GGA-PBEsol predicts that WGe2 in Pnma, no. 62 has a volume per atom of 15.6 Å3/atom.
HSE predicts that the (110) facet of Y2TeSe in P4mm, no. 99 (11.6 Å film) has a calculated electronic band gap of 0.00 eV.
r²SCAN+rVV10 predicts that a neutral vacancy on the Ni sublattice (V_Ni) (site 3 of 3) in CoNi7 in P-6m2, no. 187 (24-atom cell) has a density of electronic states g(E) within roughly 0.4 eV on either side of the Fermi level of 1.284 states/eV per atom, a spin polarization ratio near the Fermi energy of -77.41 %, a total spin magnetic moment of the cell of 20.69 Bohr magnetons and a maximum atom-resolved spin moment of 2.099 Bohr magnetons.
MACE-MPA-0 (machine-learned potential) gives ScCo4Sb2 in P42/mnm a formation energy per atom of -0.19 eV per atom.